DFT results

With r²SCAN+rVV10//rev-vdW-DF2, we obtain for cyclo[C(CHCH2)CHCHCHCHCH](ads) + O(ads) → cyclo[C(CHCH)CHCHCHCHCH](ads) + OH(ads) on Ru(0001) (remark: not checked against measurements) a reaction energy (each species adsorbed separately) of 0.55 eV.
Calculations on the surface step Co(CH2CHCH2)* + H* → Co* + CH3CHCH2* on a Co(0001) surface with optB88-vdW//rev-vdW-DF2 (remark: this method puts whole depositions too far uphill) yield a reaction energy (each species adsorbed separately) of 0.09 eV.
With rev-vdW-DF2, we obtain for the elementary step CHCHCCHCH* + O* → CHCHCCHC* + OH* on Ni(111) (remark: not checked against measurements) a reaction energy (each species adsorbed separately) of 0.32 eV.
Calculations on the surface step H2O* + Cl* → HCl* + OH* on an Rh(111) slab carrying 6.0 preadsorbed Cl atoms per nm² (A = 1.01 nm²) with rev-vdW-DF2 (remark: not checked against measurements) yield a reaction energy (each species adsorbed separately) of 1.27 eV.
With r²SCAN on r²SCAN+rVV10 geometries, we obtain for the reaction Si-C + NH3 → Si-NH2 + H-C of one molecule with one Si-C bond in amorphous SiBCN with 8 at.% H (Si28B24N54C8H10 model) (site selected as typical, Si–C distance 1.81 Å, first shell of 2 N and 2 C for the attacked Si, 2 B and 2 Si for the leaving C, Si–C–neighbor angles 81°, 104°, 132°) (remark: the same calculation in r2SCAN+rVV10 missed its lab check on reaction energies; the glass is a bond-switching model; other bonds change too; this glass's gap and easiest reactions may be those of defects; the attacked bond doesn't fully break) a reaction energy (from the free gas and the empty glass, negative if favourable) of 3.16 eV.
Calculations on the surface step NH3* + F* → NH2* + HF* on an Mo(110) slab carrying 10.7 preadsorbed F atoms per nm² (A = 1.12 nm²) with rev-vdW-DF2 (remark: not checked against measurements; the layer rearranges into a higher form than its reference, and a lower one may exist; an adsorbed state may be short-lived; the layer has a lower arrangement that the search missed) yield a reaction energy (each species adsorbed separately) of 0.71 eV.
Calculations on the reaction Al(Me-amd)* → Al* + Me-amd* on Al/Co-terminated CoAl(110) (Me-amd: N,N'-dimethylacetamidinate) with RPBE//rev-vdW-DF2 (remark: this method puts whole depositions too far uphill) yield a reaction energy (each species adsorbed separately) of 1.37 eV.
Calculations on the reaction WO2Br* → WO2* + Br* on W(110) with r²SCAN+rVV10//rev-vdW-DF2 (remark: this method puts whole depositions too far uphill) yield a reaction energy (each species adsorbed separately) of -0.69 eV.
Calculations on the reaction CH3C(CH)NH2* → CH3C(CH)NH* + H* on Al/Ni-terminated NiAl(110) with optB88-vdW//rev-vdW-DF2 (remark: not checked against measurements) yield a reaction energy (each species adsorbed separately) of -0.36 eV.
Calculations on CH3NCH2_ads → CH2NCH2_ads + H_ads on silicon-terminated tetragonal MoSi2(112) with r²SCAN+rVV10//rev-vdW-DF2 (remark: not checked against measurements) yield a reaction energy (each species adsorbed separately) of -0.51 eV.
Calculations on the reaction [C2H2N3]* + HfCp(NMe2)3 → NMe2* + [C2H2N3]Hf(C5H5)(NMe2)2 (HfCp(NMe2)3 = (cyclopentadienyl)tris(dimethylamido)hafnium) at a full inhibitor layer of 1,2,4-triazole (bound by triazole + OH* → C2H2N3* + H2O; 3.4 per nm²) on a-SiO2 (4.1 OH/nm²) (supercell area of 1.45 nm²) with optB88-vdW//r²SCAN+rVV10 (remark: not checked against measurements; one patch of a glass that a learned potential made; the by-product is still bonded; the slab has a lower form) yield a reaction energy (from the separated reactants to an intermediate that still holds the by-product) of -1.24 eV.
With optB88-vdW//rev-vdW-DF2, we obtain for the reaction CH2CHCHCHO* + O* → CH2CHCHCO* + OH* on Ir(211) (remark: not checked against measurements) a reaction energy (each species adsorbed separately) of 0.30 eV.